compound & symmetry & system & functional & electron affinity [eV] \\
\hline
ordered Sn₀.₅Si₀.₅O₂ & C222₁, no. 20 & (110) slab, 15.3 Å slab & DFT (PBEsol) & 5.8 \\